β-gallium sesquioxide (C2/m), Ga vacancy next to H in an interstitial position (V_Ga–Hᵢ), Ga site in a shell of 4 O, mean radius 1.84 Å, charge states +2 and +1 with net moments of 2 μB and 1 μB respectively by r²SCAN (remark: the same atoms are lower as another defect; one vibration describes it poorly; from an extrapolated curve; such barriers missed their lab check, and real ones can be far lower) -> classical activation energy for electron capture at charge +2, from the CC diagram 0.07 eV, Eb (Marcus), electron capture, q = +2 0.19 eV
monoclinic hafnium(IV) oxide (P2₁/c), S on the O site next to an O vacancy (SO–VO), O sites: CN = 3 to Hf, d_avg = 2.08 Å, and CN = 3 to Hf, d_avg = 2.08 Å, M = 1 μB (q = +3), 0 μB (q = +2), metastable at q = +3 by HISS (remark: it has rearranged away from the named sites; one charge is never the lowest (negative U); the host also self-traps holes; such barriers missed their lab check, and real ones can be far lower) -> classical hole capture barrier at charge +2 from the configuration coordinate diagram 0.00 eV, Marcus barrier for hole capture in charge state +2 0.00 eV
quartz (silicon(IV) oxide) (P3₂21), Ag on the Si site (AgSi), spin-polarized, total moment 2 μB at charge state +1 and 1 μB at charge state 0 by HSE (remark: the same atoms are lower as another defect; a real capture probably passes through an excited state; such barriers missed their lab check, and real ones can be far lower) -> classical hole capture barrier at charge 0 from the configuration coordinate diagram 0.04 eV, Marcus barrier for hole capture in charge state 0 0.03 eV
cubic gallium monoarsenide, Ir on the Ga site (IrGa), spin-polarized, total moment 1 μB at charge state +1 and 2 μB at charge state 0 by HISS (remark: the spin is unsure; from an extrapolated curve; such barriers missed their lab check, and real ones can be far lower) -> classical activation energy for electron capture at charge +1, from the CC diagram 1.44 eV, classical hole capture barrier at charge 0 from the configuration coordinate diagram 0.22 eV
4H-SiC (P63mc), Mg on Si's site next to Mg on Si's site, on the hexagonal site of Si and the quasi-cubic site of Si, net spin 3 μB at charge -1 and 2 μB at charge -2, in a metastable form at charge -2 by r²SCAN (remark: the spin is unsure; the pair isn't bound at some charges; from an extrapolated curve; such barriers missed their lab check, and real ones can be far lower) -> classical hole capture barrier at charge -2 from the configuration coordinate diagram 0.89 eV
monoclinic zirconium(IV) oxide (P2₁/c), Zr self-interstitial (Zrᵢ), spin-polarized, total moment 1 μB at charge state +1 and 0 μB at charge state 0 by HSE (remark: such barriers missed their lab check, and real ones can be far lower) -> classical activation energy for electron capture at charge +1, from the CC diagram 0.01 eV, Eb (Marcus), electron capture, q = +1 0.01 eV
bixbyite In2O3 (Ia-3), Os on In's site, on the In site with 6 O neighbours at a mean 2.18 Å, net spin 3 μB at charge +2 and 2 μB at charge +1 by HISS (remark: the host also self-traps holes; such barriers missed their lab check, and real ones can be far lower) -> classical hole capture barrier at charge +1 from the configuration coordinate diagram 0.80 eV, Marcus barrier for hole capture in charge state +1 0.77 eV
diamond cubic elemental silicon, substitutional Ge atom next to F in an interstitial position (Ge_Si–Fᵢ), spin-polarized, total moment 1 μB at charge state 0 and 0 μB at charge state -1, not the lowest-energy structure but a metastable one at charge state -1 by r²SCAN (remark: one charge is never the lowest (negative U); it has rearranged away from the named sites; the pair isn't bound at some charges; one charge would lose its carrier to a band; such barriers missed their lab check, and real ones can be far lower) -> classical activation energy for electron capture at charge 0, from the CC diagram 0.12 eV
hafnium zirconate (Pc), Sc on the Hf site next to an O vacancy (ScHf–VO), O site, 2 Hf + 1 Zr neighbours at a mean 2.11 Å, net moment 1 μB at charge +2 and 0 μB at charge +1 by HISS (remark: the host also self-traps holes; such barriers missed their lab check, and real ones can be far lower) -> classical hole capture barrier at charge +1 from the configuration coordinate diagram 0.04 eV, Marcus barrier for hole capture in charge state +1 0.04 eV
wurtzite AlN (P63mc), Cl on N's site, net spin 1 μB at charge +1 and 0 μB at charge 0, in a metastable form at charge 0 by DD-r²SCAN (remark: such barriers missed their lab check, and real ones can be far lower) -> classical activation energy for electron capture at charge +1, from the CC diagram 0.02 eV, Eb (Marcus), electron capture, q = +1 0.02 eV
rutile (titanium(IV) oxide), Tc on the Ti site (TcTi), spin-polarized, total moment 3 μB at charge state 0 and 2 μB at charge state -1 by HSE (remark: depends on the cell's size; the host also self-traps holes; such barriers missed their lab check, and real ones can be far lower) -> classical hole capture barrier at charge -1 from the configuration coordinate diagram 1.21 eV
wurtzite GaN (P63mc), Cd on Ga's site next to Mg on Ga's site, net spin 1 μB at charge -1 and 0 μB at charge -2 by DD-r²SCAN (remark: the pair isn't bound at some charges; from an extrapolated curve; such barriers missed their lab check, and real ones can be far lower) -> classical hole capture barrier at charge -2 from the configuration coordinate diagram 0.62 eV